First-principles data

crystal, symmetry, theory, result
chromium molybdenum oxide (CrMoO₄), C2/c, r2SCAN+U, site moments (Cr) 3.02 μB; site moments (Mo) 0.12 μB
SrZn3Sb3, R-3, r2SCAN+rVV10, energy of formation -0.4 eV/atom
intermetallic Sc₂Cu₂In, P4/mbm, r2SCAN, interband ε2 (0.5 eV) 37; interband ε2 (0.75 eV) 35; interband ε2 (1 eV) 35; interband ε2 (1.25 eV) 24; interband ε2 (1.5 eV) 16; interband ε2 (2 eV) 15
Zn3Rh3O8, R-3m, HSE06, calculated band gap 0.0 eV
CsCmS2, R-3m, r2SCAN+rVV10, field gradient Vzz (Cs) -16.4 ×10²¹ V/m²; field gradient's asymmetry (Cs) 0.00; quadrupole coupling size (Cs) 1.36 MHz; highest NQR line (Cs) 0.291 MHz; field gradient Vzz (S) -0.168 ×10²¹ V/m²; field gradient's asymmetry (S) 0.15
Ca4CuAg, C2/c, r2SCAN, absorption of a small sphere in water (400 to 700 nm) 61 μm²/μm³; absorption of a small sphere in water (700 to 1350 nm) 5.1 μm²/μm³
V3CSe3, P21/m, r2SCAN, largest spin moment within a sphere 1.22 μB
intermetallic CaLa₄Ru₂, P2₁/m, r2SCAN, mean Bader charge (Ca) 1.11 e; mean Bader charge (La) 0.73 e; mean Bader charge (Ru) -2.02 e
barium tungsten molybdenum oxide (Ba₂WMoO₈), I4̄, r2SCAN shifted to the HSE06 gap, refractive index at long wavelengths 1.91; electronic permittivity 3.64; refractive index at 589 nm 1.94; birefringence at long wavelengths 0.025; birefringence at 589 nm 0.027; Abbe number 37
La₃(BO₃)S₃, P1̄, r2SCAN, mean Bader charge (La) 2.05 e; mean Bader charge (B) 2.40 e; mean Bader charge (O) -1.55 e; mean Bader charge (S) -1.29 e
terbium copper tin sulfide (Tb₃CuSnS₇), P6₃, r2SCAN, electron mass (in the ab plane) 1.6 m_e; electron mass (along c) 0.39 m_e
potassium manganese sulfide (K₂MnS₃), Cmcm, r2SCAN+rVV10, states at the Fermi level per eV per atom of its element (Mn 3d) 0.11; states at the Fermi level per eV per atom of its element (S 3p) 0.081
intermetallic Ca₂Cu₂Sn, C2/c, r2SCAN, field gradient Vzz (Ca) 1.45 ×10²¹ V/m²; field gradient's asymmetry (Ca) 0.64; quadrupole coupling size (Ca) 1.43 MHz; highest NQR line (Ca) 0.293 MHz; field gradient Vzz (Cu) 7.65 ×10²¹ V/m²; field gradient's asymmetry (Cu) 0.05
C10H24GaN3, P-1, r2SCAN+rVV10, elastic constant (C44) 9.3 GPa; elastic constant (C55) 5.7 GPa; elastic constant (C66) 6.9 GPa; elastic constant (C14) 0.0 GPa; elastic constant (C15) 0.9 GPa; elastic constant (C16) 0.7 GPa
intermetallic UScTc₂, P4/mmm, r2SCAN, unscreened plasma energy of free electrons 4.92 eV; lowest plasmon 14.05 eV; sunlight absorbed by an opaque piece 39 %; daylight through a 10 nm film 11 %; width of hyperbolic range 0.00 eV; mean interband ε2 from 800 to 2500 nm 33
rubidium iron chloride (RbFe₂Cl₈), C2/m, r2SCAN+U+rVV10, largest spin moment within a sphere 3.82 μB
cadmium protactinium oxide (CdPa₂O₆), Immm, r2SCAN, energy above hull 0.0 meV/atom; cohesive energy 6.76 eV/atom; density 9.54 g/cm³; formation energy with spin-orbit coupling -3.349 eV/atom
Zr2TiPd9, P4/mmm, r2SCAN, resistivity times mean free path along worst axis 87.6 ×10⁻¹⁶ Ω m²; spin polarisation of current -2 %
BaMgTaN3, Cmcm, r2SCAN, mean electron mass 0.47 m_e
dysprosium rhodium germanide (Dy₄Rh₇Ge₆), Im3̄m, r2SCAN, wavelength (dip in reflectance) 450 nm; reflectance (dip in reflectance) 44 %
magnesium hafnium tin carbide (MgHf₄SnC₂), P6̄m2, r2SCAN, states at the Fermi level per eV per atom of its element (Hf 5d) 0.44; states at the Fermi level per eV per atom of its element (Sn 5s) 0.019; states at the Fermi level per eV per atom of its element (Sn 5p) 0.14; states at the Fermi level per eV per atom of its element (C 2p) 0.053
double perovskite Ba₂ZnOsO₆, -, HSE06, calculated band gap 0.8 eV
Fe10OF19, Amm2, r2SCAN+U, other spins edge below the valence band top 0.32 eV; other spins edge above the conduction band bottom 1.49 eV
indium gallium chromium oxide (In₂GaCrO₆), R3, r2SCAN+U, "electrons per atom (filled shells, In 5s) 0.5; band centre from the valence band top (filled shells, In 5s) -5.43 eV; electrons per atom (filled shells, In 5p) 0.7; band centre from the valence band top (filled shells, In 5p) -3.83 eV; electrons per atom (filled shells, Ga 4s) 0.5; band centre from the valence band top (filled shells, Ga 4s) -6.50 eV"
CrPd6Te2, I4mm, r2SCAN, states at the Fermi level 0.77 per eV per atom
NbCo2B, P21/c, r2SCAN, volume 11 Å³/atom
lanthanum tin telluride (La₃SnTe₂), Immm, r2SCAN+rVV10, absorption of a small sphere in water (400 to 700 nm) 16 μm²/μm³; absorption of a small sphere in water (700 to 1350 nm) 7.0 μm²/μm³
C₈H₄KNO₂, P2₁/c, r2SCAN+rVV10, shear modulus 7.1 GPa; Young's modulus 18.6 GPa; Poisson ratio 0.30; density 1.72 g/cm³; hydrostatic bulk modulus 15.0 GPa; universal anisotropy index 1.9
K2Zn2O3, P21/c, r2SCAN shifted to the HSE06 gap, onset of direct absorption at 1 per μm 3.21 eV; calculated onset above band gap 0.06 eV; onset of direct absorption at 10 per μm 4.01 eV; direct absorption at 589 nm 0.00 per μm; efficiency of an ideal solar cell 0.5 μm thick by direct absorption 2.7 %
francium rubidium gold phosphide (FrRbAu₄P₂), I4̄m2, r2SCAN+rVV10, "electrons per atom (filled shells, Rb 4p) 6.0; band centre from the valence band top (filled shells, Rb 4p) -12.01 eV; electrons per atom (filled shells, Au 5d) 9.7; band centre from the valence band top (filled shells, Au 5d) -3.80 eV; electrons per atom (filled shells, P 3p) 4.2; band centre from the valence band top (filled shells, P 3p) -2.90 eV"
V4Ru5In, P4/mmm, r2SCAN, interband ε2 (3 eV) 30; interband ε2 (5 eV) 11
magnesium antimonide (Mg₅Sb₃), Cm, r2SCAN+rVV10, mean Bader charge (Mg) 1.49 e; mean Bader charge (Sb) -2.34 e